Task: estimate the HSE06 result for a substitutional Te impurity at the O site (Te_O) in monoclinic gallium oxide (at the O site with 3 Ga neighbors (average distance 1.91 Å), spin moment 0 μB in the +6 charge state and 1 μB in the +5 charge state, with the +6 charge state in a metastable structure) (remark: it has rearranged away from the named sites; the same atoms are lower as another defect; one charge is never the lowest (negative U); an unsure charge correction; such energies were too low in their lab check).
Answer: vertical emission energy if radiative (electron capture at charge +6) 1.07 eV

Q: What does r2SCAN-D4//ωB97X-D3(BJ) give for the gas-phase electron-impact dissociative ionization e + Mo(CO)5(PF3) → Mo(CO)5⁺ + PF3 + 2e (remark: not checked against measurements)?
A: The thermochemical threshold energy at 0 K is 10.08 eV.

Q: What does ωB97M-V//ωB97X-D3(BJ) give for the gas-phase dissociation TiCl3(StBu)⁻ → TiCl3 + StBu⁻ (remark: not checked against measurements; far from the other functionals)?
A: The dissociation energy at 0 K is 3.34 eV.

Task: estimate the r2SCAN+rVV10 result for the reaction Si-N + NH3 → Si-NH2 + H-N of one molecule with one Si-N bond in Si4O5N2 in the amorphous state (one bond chosen as representative, 1.71 Å long, coordination 4 N at the attacked Si and 3 Si at the leaving N, angles to the bond at that N 113° and 129°) (remark: barely checked against measurements; a learned potential made the glass; other bonds change too; probably about 0.2 eV too low, to judge by coupled cluster on molecules; includes the molecule's move from another atom, where it may react more easily; the attacked bond doesn't fully break).
Answer: activation barrier (from the molecule's lowest state beside the bond) 1.30 eV